CrIrTiZn (F-43m), -1% strain applied along the [001] axis by r2SCAN-L -> density of states N(E) averaged over approximately E<sub>F</sub> ± 0.2 eV 0.208 states/eV per atom, ⟨v<sub>F</sub>⟩ 2.222 10⁵ m/s, spin polarization near the Fermi level -23.62 %, maximum site-projected spin moment 3.089 Bohr magnetons, uniaxial stress (tension positive) -1.397 GPa
InMnNb<sub>2</sub> (P4/mmm), under biaxial strain of -1% in the (001) plane by mTASK -> density of states N(E) averaged over approximately E<sub>F</sub> ± 0.2 eV 0.605 states/eV per atom, ⟨v<sub>F</sub>⟩ 4.411 10⁵ m/s
Cl<sub>2</sub>H<sub>5</sub>N (Imm2), [010]–[001] shear strain: +3.6% by rev-vdW-DF2 (remark: doubtful) -> hole effective mass (harmonic mean over directions) 4.290 m_0
CrPdPtRh (P4mm) by PBEsol -> density of states N(E) averaged over approximately E<sub>F</sub> ± 0.4 eV 0.989 states/eV per atom, maximum site-projected spin moment 1.469 Bohr magnetons
InSTl (C2/m) by PET-MAD-S 1.6 (machine-learned potential) (remark: without LO-TO splitting) -> highest-frequency Γ mode without LO–TO splitting 205 cm-1
BiGaO<sub>4</sub> (Cmmm) by r²SCAN -> a 6.567 angstrom, unit-cell parameter b 6.696 angstrom, lattice parameter c 3.228 angstrom, calculated density 8.019 g/cm³, avg. NN distance r<sub>NN</sub> 2.004 angstrom
TaPd (P4/nmm), +1% uniaxial strain along [100] by r²SCAN -> lattice parameter c 6.061 angstrom, calculated density 14.49 g/cm³, avg. NN distance r<sub>NN</sub> 2.701 angstrom, minimum first-shell distance around Ta 2.701 angstrom, longest Ta–X distance (X = first-shell neighbor) 3.324 angstrom, mean ε<sub>trans</sub> -0.422 %
C<sub>6</sub>H<sub>8</sub>N<sub>8</sub>S<sub>8</sub> (C2/m), at 3 GPa by rVV10 -> a 14.78 angstrom, unit-cell parameter b 10.64 angstrom, lattice parameter c 4.760 angstrom, calculated density 2.056 g/cm³, avg. NN distance r<sub>NN</sub> 1.357 angstrom